Simulation summary

We ran ωB97M-V//ωB97X-D3(BJ) on the gas-phase EI fragmentation BH2Br + e⁻ → [BHBr]⁺ + H + 2e⁻ (remark: not checked against measurements) and found that its thermochemical threshold energy at 0 K is 11.83 eV. We ran r2SCAN-D4//ωB97X-D3(BJ) on the gas-phase dissociative ionization e⁻ + SnF4(SMe2) → SnF4 + Me2S⁺ + 2 e⁻ (remark: not checked against measurements) and found that its thermochemical threshold energy at 0 K is 9.48 eV. When dissociative electron attachment to gas-phase ReOCl yielding Cl⁻ and ReO is calculated with ωB97M-V//ωB97X-D3(BJ) (remark: not checked against measurements; a ground state's spin is unsure; lacks the spin-orbit correction), the thermochemical threshold energy at 0 K is 1.00 eV. We ran r2SCAN-D4//ωB97X-D3(BJ) on the gas-phase dissociative electron attachment e⁻ + YH3 → YH2 + H⁻ (remark: not checked against measurements) and found that its thermochemical threshold energy at 0 K is 2.25 eV. When H⁻ formation from gaseous Ru(O)H by electron-induced ion-pair dissociation, leaving RuO⁺ is calculated with PBE0-D3(BJ)//ωB97X-D3(BJ) (remark: not checked against measurements; a ground state's spin is unsure), the thermochemical threshold energy at 0 K is 10.90 eV. We ran PBE0-D3(BJ)//ωB97X-D3(BJ) on F⁻ formation from gaseous TeOF4 by electron-induced ion-pair dissociation, leaving TeOF3⁺ (remark: not checked against measurements; a ground state's spin is unsure) and found that its thermochemical threshold energy at 0 K is 10.72 eV. We ran r2SCAN-D4//ωB97X-D3(BJ) on the gas-phase dissociative electron attachment e⁻ + PdMe2 → PdMe⁻ + CH3 (remark: not checked against measurements) and found that its thermochemical threshold energy at 0 K is 1.01 eV. When the gas-phase dissociative electron attachment e⁻ + ClF → Cl⁻ + F is calculated with CCSD(T)//ωB97X-D3(BJ) (remark: not checked against measurements), the thermochemical threshold energy at 0 K is -0.99 eV.